First-principles data

GAM predicts that tetragonal ZnBa2O2ClBr in I4mm, #107 has a theoretical smallest direct gap of 2.545 eV.
evGW0@r2SCAN gives tetragonal AlHg2AgTe4 in I-42m, #121 (under an applied pressure of 3 GPa) a theoretical smallest direct gap of 1.146 eV.
DFT-PBEsol predicts that Rb2InLuS4 in P2/m has a theoretical smallest direct gap of 1.506 eV.
HSE06+D3 predicts that trigonal AlAsSiSe in P3m1, #156 ([11-20] axis strained uniaxially by -1%) has a theoretical smallest direct gap of 2.597 eV, an energy relative to the unstrained cell of 0.874 meV/atom and a uniaxial stress, positive in tension of -1.176 GPa.